Simulation summary

Within HSE06, monoclinic HgZnCdSe3 (space group Cc) (uniaxial strain ε = -2% along [010]) is found to have a volume of 26.8 Å³/atom.
rhombohedral Ge3Si (space group R3m) was studied in LDA, where its volume equals 21.9 Å³/atom.
tetragonal Zr3Si (space group I4/mmm) was studied in r2SCAN, where its density of states within about 0.2 eV of the Fermi level equals 0.868 states/eV per atom, its mean Fermi velocity equals 3.416 10⁵ m/s, its Drude plasma energy (mean over directions) equals 4.194 eV, its Drude plasma energy (in the basal plane) equals 4.505 eV, its Drude plasma energy (along c) equals 3.491 eV and its resistivity times mean free path, ρλ (mean over directions) equals 12.82 10⁻¹⁶ Ω m².
Within PBEsol, rhombohedral NaICl6 (space group R-3) is found to have a shear modulus (Hill average) of 5.51 GPa, a Young's modulus (Hill average) of 14.30 GPa, an elastic constant C11 of 19.02 GPa, an elastic constant C12 of 6.70 GPa and an elastic constant C13 of 8.17 GPa.
monoclinic CsRbAu2I2F4 (space group Cm) was studied in PBEsol, where its bulk modulus equals 7 GPa.
Within LDA, monoclinic C2H3AgClN (space group P2_1/m) is found to have an energy of formation of -0.10 eV/atom.
Within PBEsol, cubic ZrTiZn4 (space group F-43m) (+2.25% isotropic strain within the (001) plane) is found to have a lowest optical phonon at the zone centre (negative if imaginary) of 93.64 cm⁻¹.
TiMoRu3Co3 (space group P-4m2) was studied in SevenNet-0 (machine-learned potential) (remark: without LO-TO splitting), where its top optical phonon equals 252 cm-1.
tetragonal Li2BaHfO4 (space group I-42m) was studied in PBEsol+U, where its elastic Debye temperature equals 309.1 K.
alpha-oxygen (at 1.5 gigapascals) was studied in rVV10, where its lowest optical phonon at the zone centre (negative if imaginary) equals 31.38 cm⁻¹.
In the lab, unstrained InGaO3 (β-Ga2O3 type, C2/m) shows a band gap of 3.3 eV (approximate). Within HSE06, hexagonal InGaO3 (space group P6_3/mmc) (+0.75% shear deformation between [0001] and [11-20]) is found to have a computed band gap of 3.28 eV.
orthorhombic W3MoRu2 (space group Cmmm) (same cell size and shape as Nb3MoRu2) was studied in r2SCAN, where its mean distance to the nearest neighbour equals 2.690 Å and its mean distance from the W site to its first shell of neighbours equals 2.830 Å.
tetragonal YPt3P (space group P4mm) (biaxially strained by -3% in the (001) plane, cell otherwise fixed) was studied in r2SCAN, where its lowest optical phonon at the zone centre (negative if imaginary) equals 87.06 cm⁻¹.
Within PBEsol, Ag4Se3S (space group Pm) (remark: doubtful: the cell and its end members may not have kept one structure) is found to have an energy of mixing from AgSe and AgS in the C2/m structure of 3.358 meV/atom.
tetragonal CsLiCdSe2 (space group I-4m2) was studied in MACE-MPA-0+D3(BJ) (machine-learned potential), where its lowest optical phonon at the zone centre (negative if imaginary) equals 51.64 cm⁻¹.
rhombohedral AuAgCl6 (space group R-3) (-1.5% isotropic strain within the (0001) plane) was studied in r2SCAN+D3(BJ)-ATM, where its computed band gap equals 0.44 eV.